Computed values

Compound  Symmetry  System  Theory  Ionization potential [eV]
In3GaSb4  Cm  (010) surface, 9.2 Å film  PBE  4.57